First-principles data

Calculations on Sb_Cd (site 1 of 2) in Cd₃MgSe₂Te₂ (Cmm2, No. 35) (1 out of 12) with r2SCAN yield a cell spin magnetic moment of 1 μB and a highest spin moment of any atom of 0.336 μB. Calculations on Te_S in tavorite-type FeLiSO₄F (1 out of 4) with r2SCAN (remark: doubtful: the moment doesn't fit the electron count, so bands are partly filled on this k-mesh) yield a calculated maximum bandgap in the neighbourhood of the Fermi energy of 1.285 eV and a calculated energy gap between occupied and unoccupied states of 0.000 eV. With r2SCAN, we obtain for H substituting for O (2-fold site) in Ba3As2O8 (R-3m) (1 in 16) (remark: doubtful: differences from other cells or methods may come from unequal k-meshes, smearings or other settings) a highest spin moment of any atom of 0.183 μB. With vdW-DF2, we obtain for Ti₂PBi (P6₃/mmc, No. 194) a density of states within about 0.2 eV of the Fermi energy of 0.460 states/eV per atom. Calculations on Li₆P₂Te₇Se (Pm, No. 6) with PET-OMat-S (machine-learned potential) yield a formation enthalpy of -0.5 eV per atom. With PBEsol, we obtain for the (100) surface of CaMn2NP (Cmcm) (5.3 Å film) a work function Φ of 3.8 eV. With r²SCAN+D3(BJ), we obtain for Sb_Sn (next to 6 S) in SnNbS₃Se (P3m1, No. 156) (1 out of 6) a unit-cell edge length a of 3.563 Å, a lattice parameter c of 23.98 Å, a ⟨d⟩ from the doped site to its 6 NNs of 2.588 Å and a change in average atomic volume of 0.432 %. With HSEsol, we obtain for the (112̄0) surface of Co₆PdNi intermetallic (P3m1, No. 156) (3.8 Å thick layer) (remark: doubtful: the run may have ended in a false, metastable or unconverged electronic or spin state) a total magnetic moment per atom of 1.7 μB/atom. With optB88-vdW, we obtain for Ru_Sn⁰ in TiRuIrSn intermetallic (I4̄m2, No. 119) (32-atom simulation cell) a density of states within about 0.4 eV of the Fermi energy of 0.406 states/eV per atom. With PBEsol, we obtain for Cu7AuIn (Imm2) a ρ of 10.68 g/cm^3, an avg. NN distance r_NN of 2.548 Å, a unit-cell edge length a of 3.703 Å, a b lattice parameter of 7.950 Å, a lattice parameter c of 7.990 Å and an average distance from Au to its 12 nearest neighbors of 2.668 Å. Calculations on Au₅Ga₂Pb₂ intermetallic (C2/m, No. 12) with PET-MAD-S 1.6 (machine-learned potential) yield a formation enthalpy of -0.1 eV per atom. Calculations on the (110) surface of W2IrPt (P4/mmm) (9.6 Å film) with HSE06 yield a calculated band gap of 0.0 eV. Calculations on Hf₃Cd₂HgGa₆ intermetallic (C2/m, No. 12) with r2SCAN yield an average distance from Hg to its 12 nearest neighbors of 2.947 Å and an average distance from Cd to its 12 nearest neighbors of 2.939 Å. Calculations on hafnium zirconium gold germanide (HfZrAu₂Ge₄) (P4mm, No. 99) with HSE06 yield a density of states within about 0.4 eV of the Fermi energy of 0.349 states/eV per atom. With r²SCAN+rVV10, we obtain for V_Ir⁰ in IrCuIn₄ intermetallic (P4/mmm, No. 123) (24-atom simulation cell) a density of states within about 0.4 eV of the Fermi energy of 0.418 states/eV per atom. Calculations on N_O (5-fold site) in rubidium iron oxide (Rb₃FeO₃) (C2/m, No. 12) (1 out of 12) with mBEEF yield a cell spin magnetic moment of 1.001 μB and a highest spin moment of any atom of 3.879 μB. Calculations on the (112̄0) surface of Sc₂Ir₃Zn intermetallic (P3̄m1, No. 164) (13.3 Å thick layer) with optB86b-vdW (remark: doubtful: it includes the strain energy of another functional's geometry) yield a surface formation energy of 2.2 J m⁻². With r²SCAN+D3(BJ), we obtain for CdI2-type nickel dioxide a calculated maximum bandgap in the neighbourhood of the Fermi energy of 1.311 eV and a calculated energy gap between occupied and unoccupied states of 1.311 eV. Calculations on V_In⁰ (site 1 of 4) in In₂SeS (Imm2, No. 44) (32-atom supercell, elemental reference states) with r²SCAN+rVV10 yield a defect formation energy of 3.0 eV. With HSE06, we obtain for Znᵢ⁰ in La₆PtZn₅ intermetallic (C2/m, No. 12) (36-atom simulation cell) a density of states within about 0.4 eV of the Fermi energy of 0.646 states/eV per atom. With PBEsol, we obtain for V_Ge⁰ (9-fold site) in zirconium rhodium germanide (ZrRh₆Ge₄) (P6̄m2, No. 187) (33-atom supercell, elemental reference states) a defect formation energy of 3.5 eV. With r2SCAN, we obtain for V_B⁰ in boron nitride (F4̄3m, No. 216) (54-atom simulation cell) a cell spin magnetic moment of 3.001 μB and a highest spin moment of any atom of 0.480 μB. With rev-vdW-DF2, we obtain for Ba₂TeSeS₂ (Pm, No. 6) a mean atomic volume of 31 Å³ per atom. With HSE06, we obtain for rhodium platinum germanide (RhPtGe) (F4̄3m, No. 216) a density of states within about 0.4 eV of the Fermi energy of 0.282 states/eV per atom.